Computed values

Nb$_6$Cr$_7$ intermetallic (space group R-3m) by r2SCAN → computed E$_g$ 0.00 eV
Nd$_2$Co$_2$Ga intermetallic (space group Immm) by r2SCAN (remark: 4f levels left out) → computed E$_g$ 0.00 eV